HSE06@PBE gives cristobalite-type boron orthophosphate (lattice fixed to that of BAsO₄) a calculated E_gap of 9.0 eV.

WC gives V₂MoS₆ [P4₂/mnm] a calculated E_gap of 0.0 eV.

MS2 predicts that CdIn₂HfO₆ [P6̄m2] has a calculated E_gap of 0.0 eV.

GW (G0W0@PBE) gives ordered InP₀.₅As₀.₅ [P3m1] a calculated E_gap of 0.6 eV.